Bi6OsO12 [No. 148]; MVS; density of states within about 0.4 eV of the Fermi level 0.292 states/eV per atom
Cd4CoIrBa2 [No. 38]; SevenNet-l3i5 (machine-learned potential); formation energy -0.1 eV per atom